DFT results

RPBE//r2SCAN+rVV10 gives a neutral Zn atom on In's site in clean InN(0001)-(2×2) with In adatoms (1.30 nm² slab cell) (remark: r2SCAN+rVV10 missed its lab check; the polar slab has an unscreened field; the reference's carrier lies at the surface, so it depends on that one's depth) an energy of the substituent replacing an adatom relative to layer 5 (negative if favourable) of -0.21 eV.